WRu₄ [I4/m] | r2SCAN-L | calculated bandgap energy 0.00 eV
Y3ScGa2Se6 [Cm], +1.6% biaxial strain in the (100) plane | HISS | calculated bandgap energy 0.00 eV
NbW₂Al [I4₁/amd] | HSE12s | calculated bandgap energy 0.00 eV
RhPd3 [Pmmm] | HSE06 hybrid DFT | calculated bandgap energy 0.00 eV
In₅Ga₃P₄As₄ [Cm] | r2SCAN+D3(BJ) | calculated bandgap energy 0.68 eV
Ga₂In₂As₃Sb [P3m1] | HSE06 hybrid DFT | calculated bandgap energy 0.00 eV
LaCoIn₅ [P4/mmm] | DFT (PBEsol) | calculated bandgap energy 0.00 eV
CH₇N₇O₄ [Pc], at 1.5 gigapascals | DFT-LDA | calculated bandgap energy 1.90 eV